With PBEsol on HSE06 geometries, we obtain for Cu on Hf's site in monoclinic HfO2 (P21/c) (charge 0, spin 1/2, about C1 symmetry, nucleus: Hf with 7 O at 2.04 to 2.25 Å, 3.49 Å from the atom with the most spin) (remark: hardly checked against measurements for such a metal; a lower, rearranged state exists; the isotropic part lacks core polarization) a ¹⁷⁷Hf Fermi contact hyperfine interaction of -6.81 MHz and an axial part (A∥ − A_iso)/2 of the ¹⁷⁷Hf hyperfine tensor of 0.37 MHz.